Calculated properties

amorphous SiO2 with 4.1 OH groups/nm², C atom (in a molecule with no bond to the surface; bonded to 3 H and C; one of 3 alike) of intact adsorbed tBuOH, adsorbed at a surface density of 0.69 × 10¹⁴ per cm²; r2SCAN ΔSCF on r2SCAN+rVV10 geometries (remark: its lab check passed, but had no case like this; one small patch, and a learned potential made the glass; the surface is metastable, as it has a lower form); C 1s binding energy (referenced to the vacuum level of the adsorbate-free surface, calibrated to one measured line): 290.41 eV